DFT results

Calculations on AlSiSe3 (space group R-3, No. 148) with r²SCAN+rVV10 yield an atomic volume of 23 Å3/atom.